Calculated properties

Q: What does LDA give for a Co substitutional on Si (site 3 of 4) in ordered Ge0.25Si0.75 in P-4m2 (site fraction 1/24)?
A: The cell spin magnetic moment is 0.997 μ_B and the largest local magnetic moment (spin contribution) is 0.630 μ_B.

Q: What does r2SCAN-L give for Zr2TiN2 in C2/m (remark: doubtful: it includes the strain energy of another functional's geometry)?
A: The E_form is -1.59 eV/atom.

Task: estimate the LDA result for a (010)-oriented CsCuAs surface in C2/m (4.1 Å thick layer).
Answer: theoretical minimum direct band gap 0.512 eV

Q: What does PBEsol give for a (10-10)-oriented Ta2RuAl3 surface in P63/mmc (13.3 Å thick layer)?
A: The work function is 4.15 eV.